Calculated properties

1. cubic intermetallic AuAg3In8 (Pm-3m, no. 221), (111) surface, 11.4-Å-thick slab: r2SCAN meta-GGA (remark: doubtful) surface energy γ 0.6 J/m2
2. trigonal calcium yttrium telluride (CaY2Te3) (P-3m1, no. 164), Y(i)^{0} defect, 24-atom simulation cell: HISS electronic DOS in a window of about ±0.4 eV centered on the Fermi energy 0.402 states/eV per atom
3. orthorhombic intermetallic Pt2NiCu5 (Pbam, no. 55), Ni(Cu)^{0} defect (site 3 of 3), supercell size: 32 atoms, reference: pure elements: r2SCAN meta-GGA E_form 0.3 eV
4. trigonal intermetallic SrCa3Cu4 (P3m1, no. 156), (11-20) surface, 8.3-Å-thick slab: HISS (remark: doubtful: it includes the strain energy of another functional's geometry) surface energy γ 0.7 J/m2